We ran transition-state theory on optB88-vdW//r2SCAN+rVV10 on (1,3-cyclohexadiene)(p-cymene)ruthenium adsorbed on a full inhibitor layer of bis(dimethylamino)dimethylsilane (bound by SiMe2(NMe2)2 + H* → SiC4H12N* + C2H7N; 0.7 per nm²) on methylated amorphous SiO2 (a model of SiOCH), with 2.8 Si-CH3 and 1.4 OH per nm² (1.45 nm² cell, gas at 10 Pa) (remark: not checked against measurements; one patch of a glass that a learned potential made; the slab may have a lower form; with estimated vibrations) and found that its log₁₀ of the equilibrium fractional surface coverage of the undissociated molecule at 250 °C, reactions excluded is -5.0.

When HfI4 adsorbed on a full inhibitor layer of aniline (bound by aniline + OH* → C6H6N* + H2O; 4.2 per nm²), less one molecule per cell, on amorphous HfO2 film surface with an areal OH density of 6.7/nm² (lateral cell area 1.19 nm², under 10 Pa of gas) is calculated with transition-state theory on HSE06-D3(BJ)//r2SCAN+rVV10 (remark: not checked against measurements; one patch of a glass that a learned potential made; with estimated vibrations), the log₁₀ of the equilibrium fractional surface coverage of the undissociated molecule at 250 °C, reactions excluded is -4.3.

When MoCl5 adsorbed on a full inhibitor layer of 1,2,4-triazole (bound by triazole + NH2* → C2H2N3* + NH3; 3.4 per nm²) on non-crystalline Si3N4 with 4.3 surface NH2 and 4.3 surface NH per square nanometer (lateral cell area 1.16 nm², under 10 Pa of gas) is calculated with transition-state theory on rev-vdW-DF2//r2SCAN+rVV10 (remark: not checked against measurements; one patch of a glass that a learned potential made; the slab has a lower form; with estimated vibrations), the log₁₀ of the equilibrium fractional surface coverage of the undissociated molecule at 400 °C, reactions excluded is -5.0.

When tetrakis(dimethylamido)hafnium adsorbed on a full inhibitor layer of butanethiol (bound by BuSH → C4H9S* + ½ H2; 5.6 per nm²) on bare Cu(110) surface (lateral cell area 1.08 nm², under 10 Pa of gas) is calculated with transition-state theory on rev-vdW-DF2//r2SCAN+rVV10 (remark: not checked against measurements; with estimated vibrations), the log₁₀ of the equilibrium fractional surface coverage of the undissociated molecule at 250 °C, reactions excluded is -11.6.

When bis(ethylcyclopentadienyl)ruthenium adsorbed on a full inhibitor layer of methanethiol (bound by MeSH → CH3S* + ½ H2; 6.3 per nm²), less one molecule per cell, on bare Ru(0001) surface (lateral cell area 1.57 nm², under 10 Pa of gas) is calculated with transition-state theory on optB88-vdW//r2SCAN+rVV10 (remark: not checked against measurements; with estimated vibrations), the log₁₀ of the equilibrium fractional surface coverage of the undissociated molecule at 250 °C, reactions excluded is -6.2.

We ran transition-state theory on optB88-vdW//r2SCAN+rVV10 on (1-ethyl-1,4-cyclohexadiene)(ethylbenzene)ruthenium adsorbed on a full inhibitor layer of acetic acid (bound by AcOH → C2H3O2* + ½ H2; 5.6 per nm²) on clean TiN(100) (lateral cell area 1.78 nm², under 10 Pa of gas) (remark: not checked against measurements; its electronic state is in doubt; with estimated vibrations) and found that its log₁₀ of the equilibrium fractional surface coverage of the undissociated molecule at 250 °C, reactions excluded is -8.8.

We ran transition-state theory on rev-vdW-DF2//r2SCAN+rVV10 on MoCl5 adsorbed on a full inhibitor layer of 1-hexyne (bound by BuCCH → C6H9* + ½ H2; 5.4 per nm²), less one molecule per cell, on bare W(110) surface (lateral cell area 1.48 nm², under 10 Pa of gas) (remark: not checked against measurements; the adsorbed precursor is ionized, so this holds only at about one per cell; with estimated vibrations) and found that its log₁₀ of the equilibrium fractional surface coverage of the undissociated molecule at 400 °C, reactions excluded is -6.4.

When Mo(CO)6 adsorbed on a full inhibitor layer of HCOOH (bound by HCOOH → CHO2* + ½ H2; 7.2 per nm²) on bare Mo(110) surface (lateral cell area 1.54 nm², under 10 Pa of gas) is calculated with transition-state theory on r2SCAN+rVV10 (remark: not checked against measurements; with estimated vibrations), the log₁₀ of the equilibrium fractional surface coverage of the undissociated molecule at 250 °C, reactions excluded is -9.6.

We ran transition-state theory on optB88-vdW//r2SCAN+rVV10 on H2 adsorbed on a full inhibitor layer of acetic acid (bound by AcOH + OH* → C2H3O2* + H2O; 3.9 per nm²) on amorphous Ta2O5 film surface with an areal OH density of 4.7/nm² (lateral cell area 1.27 nm², under 10 Pa of gas) (remark: r2SCAN+rVV10 missed its lab check on layers' densities and losses; one patch of a glass that a learned potential made; the reference surface relaxed to a lower form; the slab has a lower form) and found that its log₁₀ of the equilibrium fractional surface coverage of the undissociated molecule at 250 °C, reactions excluded is -7.3.

We ran transition-state theory on ωB97M-V//r2SCAN+rVV10 on H2O adsorbed on a full inhibitor layer of acetic acid (bound by AcOH + OH* → C2H3O2* + H2O; 5.4 per nm²) on amorphous Al2O3 film surface with an areal OH density of 7.2/nm² (lateral cell area 1.11 nm², under 10 Pa of gas) (remark: r2SCAN+rVV10 missed its lab check on layers' densities and losses; one patch of a glass that a learned potential made; the slab has a lower form) and found that its log₁₀ of the equilibrium fractional surface coverage of the undissociated molecule at 250 °C, reactions excluded is -4.1.

When bis(tert-butylimido)bis(dimethylamido)molybdenum adsorbed on amorphous TiO2 film surface with an areal OH density of 4.1/nm² (lateral cell area 1.46 nm², under 10 Pa of gas) is calculated with transition-state theory on HSE06-D3(BJ)//r2SCAN+rVV10 (remark: not checked against measurements; one patch of a glass that a learned potential made), the log₁₀ of the equilibrium fractional surface coverage of the undissociated molecule at 250 °C, reactions excluded is -4.6.